DFT results

Compound	Space group	Case	Theory	Remark	Result
Pt3Pu2	Cmce	-	r2SCAN	-	B0 120 GPa
ScAlCO	R-3m	(01-12) surface	band alignment in G0W0 (on r²SCAN's bands)	about 1.2 eV less on a face of like energy	G0W0 ionization potential 4.03 eV; EA (G0W0, most stable surface) 2.49 eV
CdBeSe2	Pna21	-	HSE06	with a line 66% as strong at 181 cm⁻¹	ω of the strongest Raman line (ω > 50 cm⁻¹, HSE06) 174 cm⁻¹
Pt2Ge3	Pnma	S interstitial	r2SCAN	with the framework broken	binding energy of a single interstitial S atom -1.31 eV
thiospinel magnesium thiochromite	-	(111) facet	r2SCAN	-	surface energy per unit area 1.1 J/m²
Pr2NbSbO8	I-4m2	(100) surface	the study of adsorption in HSE06+D4 (starting from r²SCAN's structures)	-	ΔE_ads(OH) at the HSE06-D4 level 2.04 eV
Cu2ZnSiTe4	I-4	-	r²SCAN+rVV10	-	volume 26 Å^3/atom
IrZn	Pm-3m	-	r2SCAN	-	theoretical band gap Eg 0.0 eV
GdNa3I6	C2	(001) facet	r2SCAN	-	surface energy per unit area 0.1 J/m²
LiNb2O5	Cmcm	-	r2SCAN	−2.48 eV on another face	meta-GGA (r2SCAN) adsorption energy for *F -2.899 eV
Ta4BaO6	P4/mmm	-	r2SCAN	-	formation energy -2.7 eV/atom
CuLa3O	Cmcm	-	r2SCAN	-	elongation of the Wulff shape 1.01; equilibrium morphology flatness 1.17; largest {hkl} Wulff area fraction 21 %; Wulff-averaged surface energy 0.768 J/m²; 5 nm particle formation energy -1.097 eV/atom; Wadell sphericity of the Wulff polyhedron 0.94
In4ZnP4S	R3m	Ga interstitial	a hydrogen-like model (on r²SCAN's band mass)	a hydrogen-like estimate	donor ionization energy 0.01 eV
La2O4	C2/m	-	r²SCAN, of the electrons alone, at long wavelengths	-	birefringence magnitude 0.062; real part of the refractive index 2.023
FeMn3Sr6O14	Amm2	-	r2SCAN	-	formation energy -2.6 eV/atom
Ta2ZrN	P4/nmm	-	r2SCAN	-	magnetic moment 0.0 μB per atom
monoclinic potassium erbium double tungstate	-	-	HSE06	4f levels left out	theoretical band gap Eg 5.1 eV
Al3Pd4La2	Cmce	(041) facet	r2SCAN	-	WF 3.4 eV
SnTa8	I4/mmm	(210) facet	PBEsol	-	WF 4.1 eV
ordered W0.125Mo0.875Br2Cl	Cm	-	r²SCAN+U+rVV10	-	shear modulus 5 GPa; E 14 GPa
V2Zr2N3	C2/m	-	r2SCAN	the magnetic order is undecided	maximum local magnetic moment 0.14 μ_B; magnetic polarization J 0.05 T; magnitude of the spin polarisation P at the Fermi energy 1 %; energy gain of the FM state over the most stable alternative spin configuration 0.9 meV per magnetic atom
P2S3 (diphosphorus trisulfide)	P21/c	-	r²SCAN+rVV10	-	volume 23 Å^3/atom
Al2BeSiN4	I-42m	carriers: electrons	PBEsol, with HSE06's band energies	-	share of electron resistivity from LA and TA phonon scattering (nearest 5%) 15 %; electron density-of-states effective mass (HSE06) 0.37 mₑ
ordered Mg0.2Hg0.8Te	I-4m2	(001) facet	r²SCAN+rVV10	-	surface energy per unit area 0.2 J/m²